Computed values

Within r2SCAN, the (210) surface of MgO (Fm-3m) (15.9 Å slab, with a stepped cut in a cell of 4.20 × 9.38 Å) (remark: may be a surface state) is found to have a binding energy of the highest occupied state relative to the vacuum level of 5.53 eV.